{"compound": "Zr2VCu3", "space_group": "#166", "method": "PBEsol", "C13 [GPa]": 90.71, "C33 [GPa]": 251.4, "C44 [GPa]": 60.11, "maximum zone-centre vibrational frequency of the computational cell [1/cm]": 297.4, "largest on-site spin moment [Bohr magnetons]": 0.880, "Poisson's ratio (Hill)": 0.327}
{"compound": "AgAuPdSn", "space_group": "#156", "method": "PBEsol", "C13 [GPa]": 110.0, "C33 [GPa]": 187.5, "C44 [GPa]": 25.80, "Poisson's ratio (Hill)": 0.421, "longitudinal wave velocity of the polycrystalline aggregate [km/s]": 3.372, "polycrystalline shear wave velocity [km/s]": 1.242}